Relaxed structures from a DFT study of interstitial As at the 30° Shockley partial in Si (Fd-3m)

They can include metastable forms and reference structures, such as a clean host or a free molecule. Learned potentials proposed many of the starting structures, and made any amorphous part.

The defect in the dipole's cell (AsSi576, charge +1), relaxed in r2SCAN:
577
Lattice="20.5541 -18.8822 0.9265 19.5229 18.8822 -0.7957 0 0 15.3992" pbc="T T T"
Si 12.005 9.016 -0.302
Si 27.568 9.828 -0.27
Si 25.378 6.682 -0.191
Si 25.362 9.029 -0.19
Si 14.245 9.796 -0.185
Si 16.549 3.529 -0.09
Si 16.502 5.885 -0.149
Si 23.169 5.89 -0.137
Si 18.726 6.667 -0.125
Si 18.712 9.022 -0.131
Si 20.934 9.808 -0.133
Si 14.283 12.161 -0.148
Si 20.945 12.164 -0.096
Si 16.52 12.949 -0.093
Si 23.163 12.952 -0.128
Si 23.2 15.308 -0.058
Si 16.589 15.308 -0.006
Si 18.824 16.107 0.001
Si 12.377 -0.412 0.138
Si 14.549 0.387 0.062
Si 25.727 -2.723 0.238
Si 12.421 -2.779 0.264
Si 28.081 -6.67 0.409
Si 10.29 -6.034 0.434
Si 10.284 -3.726 0.437
Si 8.05 -6.723 0.555
Si 30.369 -6.029 0.567
Si 5.882 -2.771 0.674
Si 30.74 -3.766 0.889
Si 5.953 -0.39 0.853
Si 3.789 0.411 0.947
Si 32.852 -2.788 1.066
Si 39.555 -0.406 1.079
Si 37.363 0.397 1.137
Si 4.064 2.765 1.167
Si 6.332 3.529 1.246
Si 32.86 -0.4 1.338
Si 6.377 5.893 1.321
Si 33.124 3.611 1.436
Si 33.136 5.949 1.477
Si 8.627 6.641 1.522
Si 30.918 2.871 1.631
Si 28.701 6.718 1.596
Si 28.689 9.057 1.624
Si 10.904 9.776 1.625
Si 9.184 -0.624 1.717
Si 10.948 2.693 1.681
Si 13.14 5.873 1.688
Si 26.503 5.906 1.719
Si 24.253 9.805 1.746
Si 28.912 -0.389 1.77
Si 24.342 2.752 1.827
Si 13.173 3.511 1.761
Si 26.539 3.553 1.756
Si 19.841 5.882 1.807
Si 15.37 6.66 1.764
Si 22.057 6.668 1.791
Si 15.367 9.02 1.754
Si 22.039 9.021 1.788
Si 17.597 9.806 1.794
Si 17.621 12.164 1.834
Si 24.256 12.153 1.778
Si 19.847 12.954 1.842
Si 24.458 0.399 1.91
Si 17.676 2.743 1.856
Si 19.892 3.528 1.855
Si 19.903 15.311 1.922
Si 22.123 16.111 1.893
Si 15.591 -0.401 2.036
Si 22.257 -0.397 1.955
Si 11.244 0.367 2.035
Si 17.795 0.391 1.993
Si 17.964 -16.115 2.102
Si 20.191 -15.318 2.084
Si 20.169 -3.536 2.102
Si 15.721 -2.754 2.122
Si 22.383 -2.749 2.105
Si 20.24 -12.961 2.152
Si 15.824 -12.156 2.205
Si 22.471 -12.177 2.168
Si 15.822 -9.808 2.228
Si 22.488 -9.817 2.195
Si 18.038 -9.026 2.191
Si 24.723 -9.04 2.242
Si 18.013 -6.674 2.175
Si 24.709 -6.676 2.215
Si 13.57 -5.906 2.24
Si 20.23 -5.89 2.164
Si 13.524 -3.553 2.189
Si 26.937 -3.534 2.169
Si 11.389 -9.065 2.345
Si 26.946 -5.894 2.301
Si 9.17 -2.884 2.328
Si 30.932 0.617 2.27
Si 29.209 -9.86 2.411
Si 11.375 -6.727 2.369
Si 29.192 -2.756 2.356
Si 31.503 -6.746 2.536
Si 6.944 -5.953 2.5
Si 6.962 -3.615 2.55
Si 33.748 -5.945 2.716
Si 7.256 0.366 2.701
Si 33.95 -3.595 2.917
Si 36.15 -2.778 2.909
Si 2.72 -0.403 2.867
Si 0.53 0.401 2.924
Si 36.32 -0.413 3.074
Si 34.158 0.393 3.165
Si 7.476 2.706 3.154
Si 34.211 2.773 3.316
Si 32.028 6.715 3.42
Si 9.746 3.429 3.539
Si 29.796 3.709 3.519
Si 9.755 5.819 3.484
Si 29.789 6.02 3.529
Si 11.997 6.621 3.598
Si 12.015 8.991 3.573
Si 27.583 9.813 3.577
Si 27.714 0.355 3.735
Si 14.314 2.735 3.728
Si 27.665 2.741 3.654
Si 16.495 5.881 3.705
Si 23.181 5.887 3.709
Si 18.719 6.666 3.725
Si 25.391 6.68 3.652
Si 18.71 9.022 3.72
Si 25.369 9.03 3.656
Si 14.25 9.787 3.681
Si 20.932 9.81 3.717
Si 14.284 12.15 3.724
Si 23.171 12.958 3.72
Si 21.021 2.744 3.785
Si 16.539 3.524 3.762
Si 23.228 3.533 3.752
Si 20.951 12.167 3.755
Si 16.521 12.943 3.773
Si 23.22 15.314 3.791
Si 18.948 -0.396 3.906
Si 25.531 -0.404 3.861
Si 14.432 0.385 3.943
Si 21.15 0.392 3.878
Si 16.632 15.299 3.899
Si 18.845 16.106 3.886
Si 21.277 -16.113 4.002
Si 23.519 -15.32 4.025
Si 16.843 -3.541 4.045
Si 23.538 -3.543 4.036
Si 19.05 -2.749 4.015
Si 12.221 -0.429 4.045
Si 16.893 -15.308 4.053
Si 16.922 -12.953 4.113
Si 23.577 -12.96 4.097
Si 19.141 -12.169 4.087
Si 19.147 -9.813 4.112
Si 21.371 -9.032 4.116
Si 21.35 -6.676 4.096
Si 16.901 -5.893 4.101
Si 23.577 -5.898 4.122
Si 12.412 -2.775 4.119
Si 25.767 -2.748 4.062
Si 25.82 -12.187 4.162
Si 12.508 -9.835 4.241
Si 25.847 -9.819 4.182
Si 14.713 -9.03 4.162
Si 14.691 -6.681 4.153
Si 28.089 -9.042 4.302
Si 28.106 -6.661 4.254
Si 10.245 -5.914 4.291
Si 10.223 -3.554 4.299
Si 30.413 -3.459 4.347
Si 8.047 -6.723 4.405
Si 30.35 -5.855 4.369
Si 5.922 -2.789 4.519
Si 6.132 -0.427 4.641
Si 32.694 -2.735 4.722
Si 30.939 0.61 4.711
Si 3.925 0.394 4.753
Si 32.998 -0.395 5.049
Si 39.511 -0.405 4.979
Si 37.322 0.404 5.049
Si 4.083 2.758 5.007
Si 6.346 3.521 5.08
Si 6.386 5.889 5.162
Si 33.135 3.616 5.256
Si 33.141 5.953 5.322
Si 30.933 2.866 5.357
Si 8.632 6.645 5.367
Si 10.881 9.835 5.448
Si 10.92 2.678 5.547
Si 28.697 6.724 5.488
Si 28.688 9.061 5.495
Si 28.978 -0.371 5.625
Si 13.158 3.492 5.623
Si 26.546 3.533 5.583
Si 13.132 5.856 5.552
Si 26.503 5.893 5.562
Si 15.365 6.65 5.621
Si 22.058 6.669 5.632
Si 15.368 9.01 5.613
Si 22.039 9.02 5.634
Si 17.598 9.798 5.65
Si 24.251 9.809 5.588
Si 24.252 12.154 5.629
Si 17.678 2.744 5.7
Si 24.345 2.746 5.678
Si 19.891 3.531 5.697
Si 19.843 5.884 5.651
Si 17.625 12.156 5.691
Si 19.852 12.951 5.695
Si 22.144 16.111 5.748
Si 15.623 -0.403 5.837
Si 22.246 -0.401 5.825
Si 17.816 0.393 5.808
Si 24.445 0.392 5.787
Si 19.926 15.307 5.787
Si 20.189 -15.314 5.943
Si 20.176 -3.537 5.946
Si 22.395 -2.753 5.94
Si 17.963 -16.109 5.966
Si 20.239 -12.957 6.006
Si 22.468 -12.171 6.022
Si 22.488 -9.812 6.045
Si 18.039 -9.025 6.041
Si 18.013 -6.673 6.028
Si 20.229 -5.891 6.013
Si 13.527 -3.558 6.035
Si 26.93 -3.513 6.034
Si 15.722 -2.756 5.959
Si 11.086 0.347 5.986
Si 15.828 -12.153 6.05
Si 15.824 -9.805 6.078
Si 24.723 -9.033 6.093
Si 24.717 -6.67 6.063
Si 13.575 -5.909 6.081
Si 26.953 -5.879 6.141
Si 29.168 -2.688 6.144
Si 11.388 -9.068 6.169
Si 11.379 -6.731 6.169
Si 29.206 -9.854 6.256
Si 31.46 -6.662 6.345
Si 9.145 -2.873 6.306
Si 6.939 -5.956 6.354
Si 6.946 -3.62 6.429
Si 33.705 -5.906 6.552
Si 33.757 -3.538 6.673
Si 36.018 -2.765 6.719
Si 2.785 -0.401 6.67
Si 0.593 0.402 6.742
Si 7.09 0.396 6.655
Si 9.14 -0.621 6.963
Si 36.164 -0.399 6.952
Si 7.448 2.726 7.024
Si 33.957 0.425 7.059
Si 34.162 2.788 7.169
Si 9.747 5.83 7.336
Si 32.031 6.72 7.268
Si 9.732 3.442 7.395
Si 29.846 3.559 7.352
Si 29.829 5.917 7.37
Si 11.984 6.651 7.441
Si 11.994 9.035 7.404
Si 27.568 9.829 7.425
Si 27.655 2.777 7.51
Si 25.375 6.687 7.482
Si 25.361 9.032 7.496
Si 14.237 9.808 7.519
Si 27.835 0.43 7.555
Si 14.331 2.728 7.575
Si 21.009 2.745 7.629
Si 16.549 3.527 7.611
Si 23.215 3.537 7.591
Si 16.504 5.881 7.556
Si 23.169 5.889 7.554
Si 18.727 6.664 7.576
Si 18.715 9.019 7.573
Si 20.936 9.806 7.569
Si 14.263 12.176 7.555
Si 20.949 12.162 7.608
Si 16.505 12.953 7.611
Si 23.166 12.953 7.573
Si 25.625 -0.389 7.69
Si 21.101 0.391 7.722
Si 16.557 15.312 7.707
Si 23.21 15.307 7.652
Si 18.804 16.108 7.713
Si 21.292 -16.112 7.849
Si 12.377 -0.413 7.837
Si 18.901 -0.399 7.76
Si 14.549 0.383 7.762
Si 16.865 -15.314 7.906
Si 23.532 -15.321 7.868
Si 23.582 -12.962 7.942
Si 19.133 -12.172 7.938
Si 21.352 -6.675 7.944
Si 16.829 -3.539 7.89
Si 23.524 -3.534 7.885
Si 19.033 -2.751 7.852
Si 25.75 -2.739 7.909
Si 16.91 -12.957 7.965
Si 25.825 -12.192 8.007
Si 19.145 -9.816 7.963
Si 25.846 -9.823 8.029
Si 14.708 -9.032 8.012
Si 21.37 -9.032 7.966
Si 14.681 -6.683 8.005
Si 16.89 -5.892 7.95
Si 23.578 -5.892 7.967
Si 12.422 -2.779 7.962
Si 12.494 -9.817 8.091
Si 28.091 -6.659 8.099
Si 10.29 -6.035 8.133
Si 10.285 -3.727 8.136
Si 28.085 -9.04 8.15
Si 30.325 -5.832 8.222
Si 30.339 -3.44 8.151
Si 8.051 -6.723 8.252
Si 5.889 -2.771 8.38
Si 32.604 -2.716 8.584
Si 5.955 -0.39 8.556
Si 3.792 0.413 8.652
Si 39.551 -0.405 8.785
Si 37.357 0.397 8.844
Si 4.066 2.767 8.869
Si 6.334 3.532 8.947
Si 32.83 -0.371 8.992
Si 6.378 5.897 9.021
Si 33.117 3.615 9.132
Si 33.135 5.952 9.176
Si 8.627 6.648 9.222
Si 30.903 2.896 9.321
Si 28.698 6.729 9.29
Si 28.689 9.065 9.322
Si 10.872 9.85 9.302
Si 9.187 -0.625 9.418
Si 10.949 2.693 9.38
Si 26.513 3.6 9.408
Si 13.14 5.873 9.384
Si 26.49 5.939 9.395
Si 24.256 9.803 9.439
Si 24.331 2.761 9.515
Si 13.174 3.511 9.46
Si 19.844 5.88 9.505
Si 15.37 6.664 9.463
Si 22.059 6.666 9.486
Si 15.364 9.026 9.452
Si 22.043 9.018 9.486
Si 17.595 9.807 9.493
Si 17.615 12.167 9.532
Si 24.26 12.151 9.476
Si 19.843 12.954 9.541
Si 22.238 -0.393 9.637
Si 28.822 -0.343 9.566
Si 24.434 0.406 9.576
Si 17.678 2.741 9.555
Si 19.893 3.527 9.55
Si 19.895 15.311 9.622
Si 22.119 16.11 9.595
Si 15.593 -0.404 9.735
Si 11.246 0.367 9.735
Si 17.796 0.389 9.688
Si 17.963 -16.115 9.805
Si 20.189 -15.318 9.786
Si 20.146 -3.538 9.785
Si 15.724 -2.756 9.82
Si 22.349 -2.747 9.765
Si 20.239 -12.961 9.853
Si 15.823 -12.155 9.904
Si 22.469 -12.178 9.869
Si 15.821 -9.807 9.927
Si 22.484 -9.819 9.894
Si 18.037 -9.027 9.889
Si 24.717 -9.04 9.94
Si 18.011 -6.675 9.873
Si 24.702 -6.677 9.911
Si 13.571 -5.905 9.939
Si 20.226 -5.891 9.858
Si 13.526 -3.553 9.888
Si 26.885 -3.523 9.88
Si 30.887 0.636 9.912
Si 11.39 -9.062 10.045
Si 26.932 -5.886 9.987
Si 9.176 -2.884 10.03
Si 29.103 -2.673 9.967
Si 29.202 -9.851 10.106
Si 11.377 -6.725 10.069
Si 31.444 -6.639 10.197
Si 6.948 -5.955 10.199
Si 6.97 -3.617 10.252
Si 33.697 -5.904 10.399
Si 7.26 0.366 10.402
Si 33.715 -3.54 10.516
Si 35.997 -2.772 10.567
Si 2.718 -0.404 10.568
Si 0.527 0.401 10.626
Si 36.278 -0.417 10.764
Si 34.109 0.382 10.857
Si 7.479 2.707 10.854
Si 34.192 2.764 11.012
Si 32.029 6.721 11.12
Si 9.748 3.432 11.238
Si 29.785 3.736 11.21
Si 9.755 5.823 11.179
Si 29.787 6.041 11.227
Si 12.003 9.016 11.239
Si 27.584 0.541 11.347
Si 27.609 2.876 11.329
Si 11.992 6.638 11.281
Si 25.385 6.691 11.345
Si 27.584 9.814 11.278
Si 14.317 2.733 11.425
Si 23.223 3.538 11.446
Si 16.497 5.88 11.401
Si 23.179 5.891 11.408
Si 18.722 6.664 11.424
Si 18.712 9.021 11.417
Si 25.368 9.037 11.354
Si 14.238 9.808 11.366
Si 20.935 9.808 11.415
Si 14.263 12.177 11.401
Si 23.173 12.953 11.418
Si 25.465 -0.368 11.548
Si 21.018 2.746 11.483
Si 16.542 3.523 11.461
Si 20.952 12.165 11.451
Si 16.504 12.952 11.461
Si 23.223 15.31 11.487
Si 18.945 -0.396 11.604
Si 14.437 0.383 11.643
Si 21.144 0.394 11.571
Si 16.555 15.311 11.551
Si 18.794 16.108 11.56
Si 21.276 -16.113 11.703
Si 23.518 -15.32 11.726
Si 16.843 -3.541 11.745
Si 23.443 -3.543 11.71
Si 19.048 -2.749 11.712
Si 25.631 -2.725 11.695
Si 12.224 -0.43 11.745
Si 16.878 -15.316 11.751
Si 16.914 -12.959 11.812
Si 23.575 -12.961 11.797
Si 19.134 -12.174 11.786
Si 19.141 -9.818 11.812
Si 21.365 -9.036 11.815
Si 21.339 -6.681 11.795
Si 16.902 -5.893 11.8
Si 23.562 -5.897 11.814
Si 12.417 -2.775 11.82
Si 25.818 -12.187 11.862
Si 12.51 -9.83 11.941
Si 25.841 -9.819 11.881
Si 14.715 -9.027 11.862
Si 14.692 -6.679 11.853
Si 28.082 -6.663 11.939
Si 28.083 -9.045 12.002
Si 10.248 -5.914 11.991
Si 10.229 -3.554 12.001
Si 30.318 -3.424 11.955
Si 8.049 -6.723 12.107
Si 30.307 -5.827 12.095
Si 5.924 -2.79 12.217
Si 6.133 -0.428 12.339
Si 30.909 0.616 12.351
Si 32.6 -2.722 12.467
Si 3.926 0.393 12.451
Si 39.493 -0.406 12.67
Si 37.299 0.396 12.74
Si 4.084 2.757 12.706
Si 32.949 -0.393 12.761
Si 6.347 3.519 12.779
Si 6.386 5.887 12.861
Si 30.908 2.863 13.045
Si 33.12 3.602 12.956
Si 33.134 5.943 13.023
Si 8.633 6.642 13.066
Si 10.888 9.818 13.135
Si 28.817 -0.151 13.18
Si 10.922 2.679 13.245
Si 13.131 5.862 13.237
Si 28.697 6.727 13.194
Si 28.69 9.063 13.199
Si 13.159 3.496 13.315
Si 26.518 3.585 13.289
Si 26.491 5.929 13.27
Si 15.365 6.654 13.312
Si 22.06 6.668 13.335
Si 15.364 9.017 13.297
Si 22.039 9.02 13.335
Si 17.596 9.802 13.341
Si 24.253 9.803 13.294
Si 24.253 12.15 13.331
Si 17.681 2.744 13.401
Si 24.33 2.764 13.381
Si 19.895 3.53 13.401
Si 19.844 5.883 13.353
Si 17.622 12.161 13.376
Si 19.85 12.952 13.385
Si 22.132 16.109 13.431
As 28.785 -2.5 13.525
Si 15.627 -0.402 13.54
Si 22.225 -0.395 13.528
Si 17.821 0.392 13.512
Si 24.414 0.41 13.489
Si 19.908 15.309 13.458
Si 20.181 -15.318 13.641
Si 22.373 -2.747 13.648
Si 17.952 -16.116 13.662
Si 20.234 -12.961 13.706
Si 22.465 -12.174 13.722
Si 22.482 -9.814 13.745
Si 18.036 -9.028 13.742
Si 18.01 -6.675 13.729
Si 20.226 -5.891 13.715
Si 13.533 -3.556 13.738
Si 20.162 -3.537 13.654
Si 26.659 -3.549 13.664
Si 15.728 -2.755 13.664
Si 11.087 0.347 13.685
Si 15.822 -12.159 13.75
Si 15.82 -9.81 13.778
Si 24.717 -9.037 13.793
Si 24.697 -6.671 13.763
Si 13.577 -5.908 13.783
Si 26.943 -5.896 13.834
Si 11.39 -9.065 13.871
Si 11.38 -6.73 13.871
Si 29.207 -9.857 13.952
Si 31.474 -6.686 14.024
Si 9.146 -2.873 14.006
Si 6.939 -5.957 14.054
Si 6.947 -3.621 14.128
Si 33.712 -5.911 14.256
Si 33.751 -3.547 14.391
Si 36.011 -2.769 14.416
Si 2.78 -0.403 14.363
Si 0.588 0.4 14.432
Si 7.091 0.395 14.354
Si 9.14 -0.621 14.661
Si 36.151 -0.402 14.651
Si 7.448 2.724 14.723
Si 33.935 0.404 14.772
Si 34.151 2.772 14.872
Si 9.748 5.827 15.034
Si 32.031 6.717 14.969
Si 9.732 3.439 15.093
Si 29.85 3.544 15.061
Si 29.832 5.907 15.073
Si 11.989 6.639 15.134
Si 27.785 0.48 15.24
Si 27.64 2.817 15.206
Si 30.148 -1.798 15.337
Si 14.33 2.733 15.272
Si 21.011 2.745 15.337
Si 23.217 3.539 15.306
Si 25.598 -0.372 15.389
Si 21.106 0.391 15.439
Si 21.29 -16.114 15.545
Si 18.905 -0.398 15.468
Si 16.856 -15.323 15.604
Si 23.53 -15.323 15.565
Si 23.581 -12.964 15.64
Si 19.129 -12.176 15.638
Si 21.349 -6.675 15.646
Si 16.835 -3.538 15.598
Si 23.507 -3.533 15.598
Si 19.041 -2.75 15.568
Si 16.906 -12.963 15.664
Si 25.824 -12.197 15.706
Si 19.143 -9.818 15.663
Si 25.845 -9.828 15.729
Si 14.708 -9.033 15.713
Si 21.368 -9.033 15.667
Si 14.681 -6.684 15.706
Si 16.891 -5.892 15.653
Si 23.576 -5.891 15.675
Si 12.494 -9.819 15.791
Si 28.087 -9.054 15.849
